[r2SCAN] FeRh₂Zn (space group P4/mmm): position of the reflectivity dip = 490 nm, reflectivity at the dip = 58 %
[r2SCAN] BaPdPt (space group Imma): position of the reflectivity dip = 410 nm, reflectivity at the dip = 39 %
[r2SCAN] MoCo2Zn (space group P4/mmm): position of the reflectivity dip = 500 nm, reflectivity at the dip = 53 %
[r2SCAN] BiSc2O2 (space group I4/mmm): position of the reflectivity dip = 650 nm, reflectivity at the dip = 23 %
[r2SCAN] Rh₂ZrSb (space group P6₃/mmc): position of the reflectivity dip = 600 nm, reflectivity at the dip = 38 %
[r2SCAN] ZrNiIr₂ (space group P4/mmm): position of the reflectivity dip = 570 nm, reflectivity at the dip = 53 %
[r2SCAN] Cr₂NiRu (space group I4/mmm): position of the reflectivity dip = 480 nm, reflectivity at the dip = 58 %
[r2SCAN] LaMgGe₂ (space group I4₁/amd): position of the reflectivity dip = 420 nm, reflectivity at the dip = 49 %
[r2SCAN] Mg2AuGa (space group P21/m): position of the reflectivity dip = 480 nm, reflectivity at the dip = 63 %
[r2SCAN+rVV10] Cu₃TeS (space group P2₁/m): position of the reflectivity dip = 610 nm, reflectivity at the dip = 15 %
[r2SCAN] Sr₂In₇ (space group P-3m1): position of the reflectivity dip = 480 nm, reflectivity at the dip = 63 %
[r2SCAN] BiPdSnO₆ (space group P-31c): position of the reflectivity dip = 480 nm, reflectivity at the dip = 19 %
[r2SCAN] HfNi3 (space group P63/mmc): position of the reflectivity dip = 480 nm, reflectivity at the dip = 57 %
[r2SCAN] HfZr₅Ru₆ (space group Immm): position of the reflectivity dip = 460 nm, reflectivity at the dip = 48 %
[r2SCAN] ScWB₄ (space group Immm): position of the reflectivity dip = 660 nm, reflectivity at the dip = 48 %
[r2SCAN] PdAu₂Zn₃ (space group P4/mmm): position of the reflectivity dip = 480 nm, reflectivity at the dip = 47 %